Computed values

Compound & Symmetry & System & Theory & Mean nearest-neighbour distance [Å] & Shortest Cd–neighbor distance in the first coordination shell [Å] & Maximum first-shell Cd–neighbour separation r_max [Å] \\
\hline
cadmium zinc tungsten oxide (Cd₂ZnWO₆) & P2₁/c & +4.5% [001]/[010] shear strain & HSE & 1.999 & 2.226 & 2.832 \\